Task: estimate the r2SCAN result for TiMo3 (Fm-3m).
Answer: nearest-neighbour Mo–Mo distance 2.72 Å and shortest Ti–Mo bond length 2.72 Å

Task: estimate the r2SCAN+U result for rhombohedral MnNi₂O₂₄P₆Ti₃ (R3).
Answer: shortest P–O bond length 1.48 Å, shortest Ti–O bond length 1.86 Å, shortest Mn–O bond length 2.03 Å and shortest Ni–O bond length 2.09 Å

Task: estimate the r2SCAN result for rhombohedral MoO₁₂Pr₆ (R-3).
Answer: shortest Mo–O bond length 1.95 Å and shortest Pr–O bond length 2.32 Å

Q: What does r2SCAN give for orthorhombic AuCuMgPt (Pmmm)?
A: The shortest Cu–Au bond length is 2.72 Å and the shortest Mg–Pt bond length is 2.72 Å.

Q: What does r2SCAN+rVV10 give for triclinic C₁₂H₁₀CuN₄O₁₁ (P-1)?
A: The shortest O–H bond length is 0.98 Å, the shortest C–H bond length is 1.08 Å, the shortest C–O bond length is 1.22 Å, the shortest O–N bond length is 1.23 Å, the shortest C–N bond length is 1.33 Å and the nearest-neighbour C–C distance is 1.39 Å.

Q: What does r2SCAN give for tetragonal GeNiZn (P4/nmm)?
A: The shortest Ni–Ge bond length is 2.44 Å and the shortest Zn–Ge bond length is 2.49 Å.

Q: What does r2SCAN give for cubic Fe₃Pd (Fm-3m)?
A: The nearest-neighbour Fe–Fe distance is 2.56 Å and the shortest Fe–Pd bond length is 2.56 Å.

Q: What does r2SCAN give for RbTl2Al3F12 (R-3m)?
A: The shortest Al–F bond length is 1.76 Å, the shortest Tl–F bond length is 2.59 Å and the shortest Rb–F bond length is 2.70 Å.

Q: What does r2SCAN+U give for monoclinic Fe₄Gd₃O₁₂Y (Pm)?
A: The shortest Fe–O bond length is 2.00 Å, the shortest Y–O bond length is 2.24 Å and the shortest Gd–O bond length is 2.27 Å.

Task: estimate the r2SCAN+U result for monoclinic CoF₅Y (C2/c).
Answer: shortest Co–F bond length 1.98 Å and shortest Y–F bond length 2.13 Å

Q: What does r2SCAN give for tetragonal Al₅MnNi₂ (I4/mmm)?
A: The shortest Ni–Al bond length is 2.45 Å and the shortest Mn–Al bond length is 2.73 Å.

Task: estimate the r2SCAN+rVV10 result for PbCl2-type BaBrCl.
Answer: shortest Ba–Cl bond length 3.09 Å and shortest Ba–Br bond length 3.38 Å

Task: estimate the r2SCAN result for cubic CoHfInRh (F-43m).
Answer: shortest Co–In bond length 2.75 Å, shortest Hf–Co bond length 2.75 Å and shortest Hf–Rh bond length 2.75 Å

Task: estimate the r2SCAN result for Sc3Zr3PdTe2 (P-62m).
Answer: shortest Zr–Pd bond length 2.70 Å, shortest Zr–Te bond length 3.01 Å and shortest Sc–Te bond length 3.04 Å

Q: What does r2SCAN give for HfZr3Rh2 (P4mm)?
A: The shortest Hf–Rh bond length is 2.82 Å and the shortest Zr–Rh bond length is 2.84 Å.

Task: estimate the r2SCAN result for orthorhombic ordered Hf₀.₅Ti₀.₅Ge₂ (Amm2).
Answer: nearest-neighbour Ge–Ge distance 2.56 Å, shortest Ti–Ge bond length 2.70 Å and shortest Hf–Ge bond length 2.74 Å

Q: What does r2SCAN give for cubic F₆GaKRb₂?
A: The shortest Ga–F bond length is 1.90 Å, the shortest K–F bond length is 2.50 Å and the shortest Rb–F bond length is 3.12 Å.

Task: estimate the r2SCAN result for rhombohedral CoIrNiRh (R3m).
Answer: shortest Co–Ni bond length 2.45 Å, shortest Co–Ir bond length 2.57 Å and shortest Ni–Rh bond length 2.58 Å

Q: What does r2SCAN give for NiZn5 (P-62m)?
A: The shortest Ni–Zn bond length is 2.58 Å and the nearest-neighbour Zn–Zn distance is 2.59 Å.

Q: What does r2SCAN+rVV10 give for monoclinic ordered Cs₀.₅Na₀.₅InI₂ (P2/m)?
A: The shortest Na–I bond length is 3.37 Å, the shortest In–I bond length is 3.39 Å and the shortest Cs–I bond length is 3.65 Å.

Task: estimate the r2SCAN+rVV10 result for AgPbPuCl6 (P42nm).
Answer: shortest Pu–Cl bond length 2.71 Å, shortest Ag–Cl bond length 2.73 Å and shortest Pb–Cl bond length 2.85 Å

Q: What does r2SCAN give for HfNbMo4 (Cmmm)?
A: The nearest-neighbour Mo–Mo distance is 2.69 Å, the shortest Hf–Mo bond length is 2.84 Å and the shortest Nb–Mo bond length is 2.84 Å.

Task: estimate the r2SCAN+U result for tetragonal CuMg₃₁O₃₂ (P4/mmm).
Answer: shortest Cu–O bond length 2.03 Å and shortest Mg–O bond length 2.05 Å

Q: What does r2SCAN give for orthorhombic AlGa₅Mn₆ (Cmmm)?
A: The shortest Mn–Ga bond length is 2.67 Å and the shortest Mn–Al bond length is 2.68 Å.

Task: estimate the r2SCAN result for AuIn2Ga2 (P4/mbm).
Answer: nearest-neighbour Ga–Ga distance 2.59 Å, shortest Au–Ga bond length 2.60 Å and shortest In–Ga bond length 2.96 Å

Task: estimate the r2SCAN+rVV10 result for triclinic C₈H₁₂Cl₆N₆O₂Sn (P-1).
Answer: shortest N–H bond length 1.02 Å, shortest C–H bond length 1.08 Å, shortest C–O bond length 1.22 Å, shortest C–N bond length 1.32 Å, shortest H–Cl bond length 2.20 Å and shortest Sn–Cl bond length 2.44 Å

Task: estimate the r2SCAN+rVV10 result for orthorhombic Fe₃SeTe₂ (Cmm2).
Answer: shortest Fe–Se bond length 2.43 Å and shortest Fe–Te bond length 2.60 Å

Q: What does r2SCAN give for Ba2AgGa3Ge4 (P-4m2)?
A: The shortest Ga–Ge bond length is 2.56 Å, the shortest Ag–Ge bond length is 2.71 Å and the shortest Ba–Ag bond length is 3.48 Å.

Task: estimate the r2SCAN+rVV10 result for hexagonal BiY (P6₃/mmc).
Answer: shortest Y–Bi bond length 3.18 Å

Q: What does r2SCAN give for tetragonal B₂Nb₂Ru₅Zn (P4/mbm)?
A: The shortest Ru–B bond length is 2.16 Å, the shortest Ru–Zn bond length is 2.57 Å and the shortest Nb–B bond length is 2.58 Å.

Task: estimate the r2SCAN+U result for monoclinic Ce₂Cs₅F₁₂ (C2/m).
Answer: shortest Ce–F bond length 2.27 Å and shortest Cs–F bond length 2.78 Å

Q: What does r2SCAN give for Zr2AuGa3 (Cm)?
A: The shortest Au–Ga bond length is 2.50 Å, the nearest-neighbour Ga–Ga distance is 2.51 Å and the shortest Zr–Ga bond length is 2.90 Å.